DFT results

When tetragonal NiCo6In [P4/mmm] is calculated with GGA-PBEsol, the elastic constant C44 is 105.8 GPa, the Poisson's ratio (Hill average) is 0.337, the longitudinal speed of sound in a polycrystal is 5.563 km/s, the transverse speed of sound in a polycrystal is 2.761 km/s and the elastic Debye temperature is 408.8 K. When Cd3Hg2S4Se [Imm2] is calculated with SOGGA, the density of states within about 0.2 eV of the Fermi level is 0.326 states/eV per atom.